DFT results

1. cubic MgZn3Se4 [P-43m], Ga_{Zn} center, an ordered alloy, with the pure elements as reservoirs: rev-vdW-DF2 with HSE06 band edges (remark: not checked against measurements) formation energy with the Fermi level at midgap 0.26 eV, q minimizing the formation energy E_f(q) at EF = Eg/2 above the VBM 1 e
2. cubic InAl3As4 [P-43m], Er_{Al} center, an ordered alloy, with the pure elements as reservoirs: HSE06 (remark: the guest's 4f shell is frozen; not checked against measurements) formation energy with the Fermi level at midgap -0.43 eV, q minimizing the formation energy E_f(q) at EF = Eg/2 above the VBM 0.00 e, defect formation energy at the valence band maximum (q = 0) -0.43 eV
3. tetragonal MgZnSe2 [P-4m2], Gd_{Mg} center, an ordered alloy, with the pure elements as reservoirs: r²SCAN+rVV10 with HSE06 band edges (remark: the guest's 4f shell is frozen; not checked against measurements) formation energy with the Fermi level at midgap -0.83 eV, q minimizing the formation energy E_f(q) at EF = Eg/2 above the VBM 1 e
4. cubic Mg3CdTe4 [P-43m], Cr_{Mg} center, an ordered alloy, with the pure elements as reservoirs: HSE06 (remark: a hybrid suits this metal reservoir poorly; not checked against measurements) formation energy with the Fermi level at midgap 1.58 eV, q minimizing the formation energy E_f(q) at EF = Eg/2 above the VBM 0.00 e, defect formation energy at the valence band maximum (q = +1) 1.23 eV, defect formation energy at the valence band maximum (q = 0) 1.58 eV, defect formation energy at the valence band maximum (q = -1) 3.49 eV
5. cubic Ga7AlAs8 [F-43m], Ti_{i} center, an ordered alloy, with the pure elements as reservoirs: r²SCAN with HSE06 band edges (remark: a lower state may be missing; not checked against measurements) formation energy with the Fermi level at midgap 1.42 eV, q minimizing the formation energy E_f(q) at EF = Eg/2 above the VBM 1 e
6. rhombohedral BTO, Mg_{i} center, with the pure elements as reservoirs: HSE06 (remark: a lower state may be missing; not checked against measurements) formation energy with the Fermi level at midgap 0.18 eV, q minimizing the formation energy E_f(q) at EF = Eg/2 above the VBM 2 e, defect formation energy at the valence band maximum (q = +2) -3.98 eV
7. zinc-blende ZnTe, Gd_{Zn} center, with the pure elements as reservoirs: r²SCAN+rVV10 with HSE06 band edges (remark: the guest's 4f shell is frozen; not checked against measurements) formation energy with the Fermi level at midgap -0.71 eV, q minimizing the formation energy E_f(q) at EF = Eg/2 above the VBM 1 e
8. triclinic Ge4Se3S [P-1], Pt_{Ge} center, an ordered alloy, on the 2i site with 1 S + 2 Se neighbours at a mean 2.53 Å, with the pure elements as reservoirs: rev-vdW-DF2 with HSE06 band edges (remark: not checked against measurements) formation energy with the Fermi level at midgap 1.02 eV, q minimizing the formation energy E_f(q) at EF = Eg/2 above the VBM -2 e
9. macedonite (PTO), vanadium-on-Pb substitution, with the pure elements as reservoirs: rev-vdW-DF2 with HSE06 band edges (remark: not checked against measurements) formation energy with the Fermi level at midgap -0.66 eV, q minimizing the formation energy E_f(q) at EF = Eg/2 above the VBM 1 e
10. α-TeO2 [P41212], interstitial Ag, with the pure elements as reservoirs: rev-vdW-DF2 with HSE06 band edges (remark: a lower state may be missing; not checked against measurements) formation energy with the Fermi level at midgap 2.06 eV, q minimizing the formation energy E_f(q) at EF = Eg/2 above the VBM 1 e
11. cubic GaAl3P4 [P-43m], Fe_{i} center, an ordered alloy, with the pure elements as reservoirs: HSE06 (remark: a lower state may be missing; a hybrid suits this metal reservoir poorly; not checked against measurements) formation energy with the Fermi level at midgap 1.52 eV, q minimizing the formation energy E_f(q) at EF = Eg/2 above the VBM 1 e, defect formation energy at the valence band maximum (q = +2) -0.27 eV, defect formation energy at the valence band maximum (q = +1) 0.37 eV, defect formation energy at the valence band maximum (q = 0) 2.29 eV
12. ceria (cerium dioxide) [Fm-3m], Sr_{Ce} center, with the pure elements as reservoirs: r²SCAN with HSE06 band edges (remark: not checked against measurements) formation energy with the Fermi level at midgap 5.14 eV, q minimizing the formation energy E_f(q) at EF = Eg/2 above the VBM -2 e
13. galena (PbS) [Fm-3m], interstitial Pt, with the pure elements as reservoirs: HSE06 (remark: a lower state may be missing; a hybrid suits this metal reservoir poorly; not checked against measurements) formation energy with the Fermi level at midgap 0.96 eV, q minimizing the formation energy E_f(q) at EF = Eg/2 above the VBM 0.00 e, defect formation energy at the valence band maximum (q = 0) 0.96 eV
14. magnesium aluminum oxide spinel [Fd-3m], Ba_{Al} center, with the pure elements as reservoirs: HSE06 (remark: a lower state may be missing; not checked against measurements) formation energy with the Fermi level at midgap 7.09 eV, q minimizing the formation energy E_f(q) at EF = Eg/2 above the VBM -1 e, defect formation energy at the valence band maximum (q = +2) 7.72 eV, defect formation energy at the valence band maximum (q = +1) 8.03 eV, defect formation energy at the valence band maximum (q = 0) 9.10 eV, defect formation energy at the valence band maximum (q = -1) 10.69 eV
15. rhombohedral Bi3SbTe6 [R-3m], C_{Te} center, an ordered alloy, on the 6c site with 3 Bi neighbours at a mean 3.07 Å, with the pure elements as reservoirs: rev-vdW-DF2 with HSE06 band edges (remark: a lower state may be missing; not checked against measurements) formation energy with the Fermi level at midgap 4.57 eV, q minimizing the formation energy E_f(q) at EF = Eg/2 above the VBM -2 e
16. tetragonal GaAlSb2 [P-4m2], H_{i} center, an ordered alloy, with the pure elements as reservoirs: rev-vdW-DF2 with HSE06 band edges (remark: a lower state may be missing; not checked against measurements) formation energy with the Fermi level at midgap 1.04 eV, q minimizing the formation energy E_f(q) at EF = Eg/2 above the VBM -1 e